crystal	symmetry	theory	result
BiPt₄Te₈	R3̄m	r²SCAN+rVV10	electric field gradient V_zz at Bi -25.3 ×10²¹ V/m²; bismuth electric field gradient (EFG) asymmetry parameter 0.00; size of the Bi NMR quadrupolar coupling C_Q 258 MHz; highest-frequency Bi NQR line 42.9 MHz
Al₅NbZr₆	P2/m	r2SCAN meta-GGA	electric field gradient V_zz at Nb 8.24 ×10²¹ V/m²; niobium electric field gradient (EFG) asymmetry parameter 0.23; size of the Nb NMR quadrupolar coupling C_Q 63.7 MHz; highest-frequency Nb NQR line 10.6 MHz
Mg2InWO6	P1	r²SCAN+U	electric field gradient V_zz at In 7.65 ×10²¹ V/m²; indium electric field gradient (EFG) asymmetry parameter 0.32; size of the In NMR quadrupolar coupling C_Q 143 MHz; highest-frequency In NQR line 23.6 MHz; electric field gradient V_zz at W 14.7 ×10²¹ V/m²; tungsten electric field gradient (EFG) asymmetry parameter 0.12
Ag₆BaCa₅	Cmmm	r2SCAN meta-GGA	electric field gradient V_zz at Ba -1.08 ×10²¹ V/m²; barium electric field gradient (EFG) asymmetry parameter 0.48; size of the Ba NMR quadrupolar coupling C_Q 6.16 MHz; highest-frequency Ba NQR line 3.20 MHz